gas-phase dissociation SnMeF2 → SnF2 + CH3; B2GP-PLYP-D3(BJ)//ωB97X-D3(BJ) (remark: not checked against measurements); bond dissociation energy at 0 K 0.67 eV